## gaseous Co(SiCl3)(CO), name: carbonyl(trichlorosilyl)cobalt
ωB97X-D3(BJ) results
d(Co–Si): 2.357 Å
d(Co–C): 1.878 Å
C–Co–Si angle: 179 deg

## gaseous Co(SiCl3), name: (trichlorosilyl)cobalt
ωB97X-D3(BJ) results
d(Co–Si): 2.276 Å